An In atom (neighbours O at 2.11, 2.12, 2.12, 2.17 and 2.21 Å; nearest metal Zn at 3.13 Å; 4.8 Å from the defect) at an O vacancy (charge +1; the missing O was bonded to 1 In, 1 Ga and 2 Zn; nearest metals Ga at 1.9 Å, In at 2.2 Å, Zn at 2.4 Å, Zn at 2.6 Å and Ga at 3.4 Å) in a-InGaZnO4 obtained at a quenching rate of 270 K ps⁻¹ was studied in r2SCAN meta-GGA (remark: a learned potential made the glass; this form is never the stable one in HSE06), where its s-projected atomic spin population (PAW sphere) equals 0.001 electrons, its p spin population ρp inside the atom's PAW sphere equals 0.001 electrons and its d spin density integrated over the atom's PAW sphere equals 0.001 electrons.